First-principles data

Compound & Symmetry & Case & Functional & Remark & Result \\
\hline
LiNbOsSn & F-43m & - & MACE-MPA-0+D3(BJ) (machine-learned potential) & - & lowest optical phonon frequency at Γ (imaginary shown as negative) 167.7 cm-1 \\
ordered LiCl₀.₅I₀.₅ & I-42d & under biaxial strain of -3% in the (001) plane & DFT-HSE06 & - & calculated Eg^dir 5.619 eV \\
FeNi5 & P-6m2 & - & PBEsol+DMFT & - & largest lasting magnetic moment of any d shell in the paramagnetic regime 1.961 Bohr magnetons; largest instantaneous d-shell magnetic moment 2.453 Bohr magnetons \\
ordered Sn₀.₅Ge₀.₅O₂ & I4₁md & - & DFT-PBEsol & without LO-TO splitting & highest Γ-point phonon frequency 797 cm-1 \\
Ba₃SrTa₂S₉ & P-3m1 & - & vdW-DF & - & orientationally averaged effective hole mass (harmonic average) 0.829 m_0 \\
Mg3Ta2O8 & R-3m & - & PET-OMAD-S+D3(BJ) (machine-learned potential) & - & lowest optical phonon frequency at Γ (imaginary shown as negative) 65.68 cm-1 \\
Zn₅Ag₃Al₄ & Cm & - & DFT-HSE06 & - & V/N 16.2 Å3/atom \\
α-SnS & Pnma & under biaxial strain of +3% in the (001) plane & DFT-PBEsol & - & lowest optical phonon frequency at Γ (imaginary shown as negative) 30.84 cm-1 \\
ordered AlAs₀.₈Sb₀.₂ & Imm2 & - & PET-OMAD-S (machine-learned potential) & - & lowest optical phonon frequency at Γ (imaginary shown as negative) 61.37 cm-1 \\
MnP-type WP & Pnma & +1% uniaxial strain along [100] & DFT-r2SCAN & - & density of states within about 0.2 eV of the Fermi energy 0.371 states/eV per atom; ΔE vs. the undeformed cell 1.058 meV per atom; tension-positive uniaxial stress 2.326 GPa \\
Ag₂CuZn & P4mm & - & DFT (LDA) & - & calculated electronic band gap 0.00 eV \\
Cs₃RbLi₂P₂ & Pm & [100] axis strained uniaxially by -1.5% & DFT-PBEsol & without LO-TO splitting & highest Γ-point phonon frequency 504 cm-1 \\